| Crystal | Space group | System | Theory | Average DOS within approximately ±0.4 eV of the Fermi level [states/eV per atom] |
|---|---|---|---|---|
| Cu3ZnTe4 | P-43m | neutral Cu antisite on the Te site, 32 atoms per supercell | PBEsol | 0.586 |